First-principles data

Q: What does r²SCAN ΔSCF on r²SCAN+rVV10 geometries give for a C atom (in C3H9OSi; bonded to 3 H and O) of the adsorbed product of the step O-H* + SiMe3(OMe) → O-SiMe2(OMe)* + CH4 on amorphous SiO2 with 4.1 OH per nm² (coverage 0.69 per nm²) (remark: not checked against measurements; one small patch, and a learned potential made the glass; the surface is metastable, as it has a lower form; the product may have lower forms)?
A: The core-level C 1s binding-energy shift (relative to C bonded to 3 H and O in gaseous SiMe3(OMe)) is 0.07 eV, the initial-state part of the C 1s shift (relative to C bonded to 3 H and O in gaseous SiMe3(OMe)) is 0.83 eV and the final-state (screening) part of the C 1s shift (relative to C bonded to 3 H and O in gaseous SiMe3(OMe)) is -0.76 eV.

Task: estimate the RPBE ΔSCF on r²SCAN+rVV10 geometries result for a C atom (in C6H16NSi; bonded to 3 H and C; one of 4 alike) of reacted SiH3(NiPr2) (split into C6H16NSi (on Mo) and H (on Mo)) on bare Mo(110) (coverage 0.89 per nm²) (remark: not checked against measurements; other products may be lower; a charge-transfer final state, so the main line may lie higher).
Answer: C 1s binding energy shift with respect to C bound to 3 H and another C in gaseous SiH<sub>3</sub>(NiPr<sub>2</sub>) (adsorbate-free surface's work function added) -1.16 eV

Q: What does PBEsol ΔSCF on r²SCAN+rVV10 geometries give for a C atom (in C8H10O2Ru; bonded to 2 H, C and Ru; one of 2 alike) of the adsorbed product of the step Ru(dmbd)(CO)3 → Ru(dmbd)(CO)2* + CO* (dmbd = 2,3-dimethylbutadiene) on clean (0001) surface of ruthenium (θ = 0.99 nm⁻²) (remark: not checked against measurements; the product may have lower forms; a charge-transfer final state, so the main line may lie higher)?
A: The core-level C 1s binding-energy shift (relative to C bonded to 2 H, C and Ru in gaseous Ru(dmbd)(CO)3, after adding the adsorbate-free surface's work function) is -1.07 eV.

Task: estimate the RPBE ΔSCF on r²SCAN+rVV10 geometries result for a C atom (bonded to 3 H and C; one of 2 alike) of intact adsorbed acetone on Ir(111), with a quarter layer of O in fcc hollows (2×2) (coverage 0.98 per nm²) (remark: not checked against measurements).
Answer: core-level C 1s binding-energy shift (relative to C bonded to 3 H and C in gaseous acetone, after adding the adsorbate-free surface's work function) -0.85 eV

Q: What does r²SCAN ΔSCF on r²SCAN+rVV10 geometries give for a C atom (bonded to 2 O and C, and to Ru of the surface) of intact adsorbed CF3COOH on bare RuAl(110) (coverage 1.00 per nm²) (remark: not checked against measurements)?
A: The C 1s binding energy shift with respect to C bound to 2 O and another C in gaseous CF<sub>3</sub>COOH (adsorbate-free surface's work function added) is -4.70 eV, the initial-state C 1s CLS vs C bonded to 2 O and C in CF<sub>3</sub>COOH(g), with the adsorbate-free surface work function Φ added is -0.58 eV and the final-state term of the C 1s CLS (ref. C bound to 2 O and C in CF<sub>3</sub>COOH gas, adsorbate-free surface WF added) is -4.12 eV.

Task: estimate the PBEsol ΔSCF on r²SCAN+rVV10 geometries result for a C atom (bonded to 3 H and N; one of 8 alike) of intact adsorbed Zr(NMe2)4 on bare CoSi2(111), ending in a Si-Co-Si trilayer (coverage 0.91 per nm²) (remark: not checked against measurements).
Answer: C 1s core-level shift (CLS) referenced to C bonded to 3 H and N in a free Zr(NMe2)4 molecule, with the adsorbate-free substrate's work function added -0.18 eV

Q: What does PBEsol ΔSCF on r²SCAN+rVV10 geometries give for a C atom (in a molecule with no bond to the surface; bonded to H and 2 C) of intact adsorbed acetylacetone (enol) on hydroxylated α-Al<sub>2</sub>O<sub>3</sub> (0001) facet with bridge-bonded OH at a surface concentration of 15.3/nm² (θ = 0.73 nm⁻²) (remark: not checked against measurements)?
A: The C 1s core-electron binding energy shift (ΔCEBE) from the C whose bonded neighbours are H and 2 C in gas-phase H(acac) is -0.85 eV.

Task: estimate the HSE06 ΔSCF on r²SCAN+rVV10 geometries result for a C atom (in C5H9O2; bonded to 3 H and C; one of 2 alike) of reacted acetylacetone (enol) (turned into C5H9O2 (with H from the slab, on Si)) on H/Si(100)-(2×1) (1 ML, one H per dimer atom) (θ = 0.85 nm⁻²) (remark: not checked against measurements; other products may be lower).
Answer: C 1s BE shift from Hacac vapor (reference atom: C bonded to 3 H and C, heavy-neighbor distance 1.50 Å) -1.72 eV

Task: estimate the PBEsol ΔSCF on r²SCAN+rVV10 geometries result for a C atom (bonded to H and 2 C; one of 3 alike) of intact adsorbed MgCp2 on (0001)-oriented β-Si<sub>3</sub>N<sub>4</sub> with surface concentrations of 6.0 × 10¹⁴ NH<sub>2</sub>/cm² and 6.0 × 10¹⁴ NH/cm² (θ = 0.67 nm⁻²) (remark: not checked against measurements; partly dissociated, with a bond stretched by over 18%).
Answer: chemical shift of the C 1s binding energy against C with H, 2 C and Mg neighbours in magnesocene vapour -2.45 eV

Q: What does HSE06 ΔSCF on r²SCAN+rVV10 geometries give for a C atom (in CH3AlCl; bonded to 3 H and Al) of reacted AlMe2Cl (split into CH3AlCl (on Al and N) and CH3 (on Al)) on AlN(10-10) (clean surface) (θ = 1.08 nm⁻²) (remark: not checked against measurements; other products may be lower)?
A: The chemical shift of the carbon 1s binding energy relative to carbon bound to 3 H and Al in vapour-phase dimethylaluminium chloride is -1.57 eV.

Task: estimate the PBEsol ΔSCF on r²SCAN+rVV10 geometries result for a C atom (bonded to H, N and C; one of 2 alike) of intact adsorbed pyridine on clean (-111) face of HfO<sub>2</sub> in the monoclinic phase (θ = 0.76 nm⁻²) (remark: not checked against measurements).
Answer: core-level C 1s binding-energy shift (relative to C bonded to H, N and C in gaseous pyridine) 0.01 eV

Q: What does HSE06 ΔSCF on r²SCAN+rVV10 geometries give for a C atom (in C2H6N; bonded to 3 H and N; one of 2 alike) of reacted Ti(NMe2)4 (split into C6H18N3Ti (on O and Zn) and C2H6N (on Ga)) on clean surface of InGaZnO<sub>4</sub> in the amorphous phase (θ = 0.86 nm⁻²) (remark: not checked against measurements; one small patch, and a learned potential made the glass; other products may be lower)?
A: The C 1s photoemission binding-energy shift ΔE<sub>b</sub> from the C site bonded to 3 H and N in an isolated TDMAT molecule is 0.34 eV.